Calculated properties

Calculations on a free-standing (111) film of 4 cation layers cut from cubic P-43m HfO2 (bare, held to its symmetry) with HSE06 on r2SCAN+rVV10 geometries (remark: not checked against measurements) yield a parent-crystal ΔE vs. bulk monoclinic (P21/c) of 183.9 meV per cation. With PBEsol on r2SCAN+rVV10 geometries, we obtain for a free-standing (011) film of 5 cation layers cut from polar orthorhombic (Pca21) ZrO2 (polar axis c, bare) (remark: not checked against measurements) a parent-crystal ΔE vs. bulk monoclinic (P21/c) of 52.3 meV per cation. Calculations on a slab model of the orthorhombic Pca21 Hf0.5Zr0.5O2 (111) surface (free-standing, 5 cation layers) (polar axis c, Hf and Zr in alternate planes, with 1 × (O²⁻ added on the positive face and O²⁻ taken off on the negative face) per 45 Å² cell) with one-shot HSE06 on r2SCAN+rVV10 orbitals and geometries (remark: not checked against measurements) yield a parent-crystal ΔE vs. bulk monoclinic (P21/c) of 66.1 meV per cation.